First-principles data

formula, symmetry, functional, result
Ru3CuO12, R3c, DFT-r2SCAN, site moments (Cu) -0.18 μB; site moments (Ru) 0.15 μB
In2TeSe4, I4/m, r²SCAN+rVV10, "band centre from the valence band top (filled shells, Te 5p) -2.08 eV; electrons per atom (filled shells, Se 4p) 4.4; band centre from the valence band top (filled shells, Se 4p) -2.35 eV"
TaMnCu6Se8, F-43m, DFT-r2SCAN, "band centre from the valence band top (filled shells, Se 4p) -3.37 eV"
Y6Ge2AsSe3, C2/m, r²SCAN+rVV10, states at the Fermi level 0.17 per eV per atom
Ag3Au, I4/mmm, DFT-r2SCAN, resistivity times mean free path along worst axis 9.83 ×10⁻¹⁶ Ω m²
Mn2SmSi2, I4/mmm, DFT-r2SCAN, absorption of a small sphere in water (400 to 700 nm) 12 μm²/μm³; absorption of a small sphere in water (700 to 1350 nm) 4.7 μm²/μm³
CuMn3Ca2Ge4, P-4m2, r²SCAN+SOC, "orbital moments (spins along c, Cu) 0.004 μB; orbital moments (spins along a, Cu) 0.002 μB"
NbLi2O2N, C2/c, r²SCAN shifted to the HSE06 gap, computed onset above band gap 0.04 eV; onset of direct absorption at 10 per μm 2.67 eV; direct absorption at 589 nm 0.00 per μm; efficiency of an ideal solar cell 0.5 μm thick by direct absorption 17.4 %
PuTlO3, Fd-3m, DFT-r2SCAN, energy above hull 115 meV/atom; cohesive energy 5.10 eV/atom; density 9.24 g/cm³; formation energy with spin-orbit coupling -2.365 eV/atom
In2Ta3TiC2, P3m1, DFT-r2SCAN, permittivity at 633 nm (ε1) 4.9; permittivity at 633 nm (ε2) 17
Rh2O3(II)-type Cr2O3, -, r²SCAN+U, "electrons per atom (filled shells, Cr 3d) 4.1; band centre from the valence band top (filled shells, Cr 3d) -2.10 eV; electrons per atom (filled shells, O 2p) 5.0; band centre from the valence band top (filled shells, O 2p) -3.60 eV"
Au3Pd7Sc2, Fmmm, DFT-r2SCAN, mean Bader charge (Sc) 1.69 e; mean Bader charge (Pd) -0.31 e; mean Bader charge (Au) -0.39 e